First-principles data

At the r²SCAN on HSE06 geometries level, a substitutional Cu atom in diamond cubic Si [Fd3̄m, No. 227] (charge -2, spin 1/2, about Cs symmetry, nucleus: Si with 4 Si at 2.36 to 2.37 Å, 3.94 Å from the atom with the most spin, mean of 2 alike) shows a Voronoi spin population of the atom of 0.028 electrons.
At the r²SCAN on HSE06 geometries level, a pair made of a vacancy on the Si sublattice and N incorporated on the C sublattice in 4H-SiC [P6₃mc, No. 186] (4H polytype, charge -2, spin 1/2, on the hexagonal site of C and the quasi-cubic site of Si, about C1 symmetry, nucleus: Si with 4 C at 1.84 to 1.90 Å, 1.84 Å from the atom with the most spin) shows a Voronoi spin population of the atom of 0.011 electrons.
At the HSE level, a pair made of an O interstitial and P incorporated on the Si sublattice in low quartz (SiO₂) (charge 0, spin 1/2, about C2 symmetry, nucleus: Si with 4 O at 1.60 to 1.64 Å, 4.04 Å from the atom with the most spin, mean of 2 alike) shows a Voronoi spin population of the atom of 0.000 electrons.
According to DD-PBE0 on HSE06 geometries, Pt incorporated on the Si sublattice in beta-Si₃N₄ (charge -3, spin 1/2, about C1 symmetry, nucleus: Si with 4 N at 1.66 to 1.77 Å, 3.26 Å from the atom with the most spin) has a Voronoi spin population of the atom of 0.007 electrons.
At the PBEsol on HSE06 geometries level, an oxygen divacancy in monoclinic HfO₂ [P2₁/c, No. 14] (charge +1, spin 1/2, on the O site with 4 Hf at a mean 2.20 Å and the O site with 3 Hf at a mean 2.08 Å, about C1 symmetry, nucleus: Hf with 6 O at 2.04 to 2.22 Å, 6.28 Å from the atom with the most spin) shows a Voronoi spin population of the atom of 0.078 electrons.